Calculated properties

orthorhombic Hg4MgSTe4 (Imm2) by PBEsol => lowest optical phonon at the zone centre (negative if imaginary) 14.45 cm⁻¹, mean lattice thermal conductivity at 300 K 0.864 W/(m K), mean lattice thermal conductivity at 300 K with a single isotope of each element 0.868 W/(m K)
cubic AlIrTaLi (F-43m), +3% biaxial strain in the (001) plane by r2SCAN+D3(BJ) => energy relative to the unstrained cell 22.29 meV/atom, mean in-plane stress, positive in tension 8.241 GPa
tetragonal HgZnBe2S4 (P-42m), +1% biaxial strain in the (001) plane, other dimensions held by r²SCAN => calculated smallest direct gap 2.281 eV
tetragonal In2NaClBr2 (I4/mmm) by r²SCAN => mean electron effective mass 0.46 electron masses
Al3NP2 (P-4m2) by LAK (remark: doubtful) => hole mass (harmonic mean over directions) 0.456 m_e
tetragonal SnAg2BeTe4 (I-4) by HSE06 => formation energy -0.30 eV per atom
hexagonal AgBaP (P6_3/mmc) by HSE06 => calculated band gap 0.77 eV
trigonal RuInNaH6 (P312) by r²SCAN => bulk modulus 44 GPa